First-principles data

[DFT-PBEsol] Rb2Li2SeTe [P4mm, No. 99]: E_f = -1.11 eV per atom
[HSE03] Ta3Mo [Immm, No. 71]: calculated band gap = 0.00 eV
[hybrid DFT (HSE06)] InAl3P3Sb [P3m1, No. 156]: atomic volume = 23.8 Å3/atom
[BEEF-vdW] cadmium germanium nitride [I-42d, No. 122]: E_f = 0.08 eV per atom
[TM] Ti4GaC2S [P-6m2, No. 187]: near-Fermi-level density of states (DOS, window half-width ≈ 0.2 eV) = 0.288 states/eV per atom
[mBEEF] ZnAl2SnN4 [I-4, No. 82]: atomic volume = 11.8 Å3/atom
[DFT-PBEsol] Co5Al3 [Im-3m, No. 229] (remark: without LO-TO splitting): highest-frequency Γ mode without LO–TO splitting = 409 1/cm
[rVV10] POF [P2_1, No. 4]: lowest optical phonon frequency at Γ (imaginary shown as negative) = 58.77 1/cm
[DFT (r2SCAN)] Ba2Y2O5 [C2/m, No. 12], uniaxial [100] strain of -3% (remark: without LO-TO splitting): highest-frequency Γ mode without LO–TO splitting = 521 1/cm
[optB88-vdW] TaIn3 [I4/mmm, No. 139]: atomic volume = 21.5 Å3/atom
[SevenNet-l3i5 (machine-learned potential)] PbRhCl6 [R-3m, No. 166] (remark: doubtful: it relaxed to a cell whose proportions differ from the given one's by over 8%): lowest optical phonon frequency at Γ (imaginary shown as negative) = -38.26 1/cm
[DFT (r2SCAN)] KTl2InBr4 [P2/m]: ρ = 4.975 g/cm^3, average nearest-neighbor distance = 3.310 Å, cell parameter a = 8.146 Å, length of lattice vector b = 4.697 Å, c-axis length = 8.158 Å, ∠(a, c) of the conventional cell = 109.4 °
[PBEsol+SOC] HfAuAl [F-43m, No. 216]: electron effective mass m* = 0.47 m_0
[GW (G0W0@HSE06)] KInCl3 [R3, No. 146]: calculated band gap = 4.52 eV
[DFT (r2SCAN)] CaNi2GaSi [I4mm, No. 107]: near-Fermi-level density of states (DOS, window half-width ≈ 0.2 eV) = 0.597 states/eV per atom, directionally averaged bare plasma frequency = 5.322 eV, free-carrier plasma energy in the ab plane = 5.473 eV, ω_p ∥ c = 5.004 eV, mean ρ_0 × λ over crystal directions = 9.841 10⁻¹⁶ Ω m², ab-plane ρ × λ = 8.553 10⁻¹⁶ Ω m²
[PET-MAD-S 1.6 (machine-learned potential)] Ti2InB2 [Cmmm, No. 65]: E_f = -0.69 eV per atom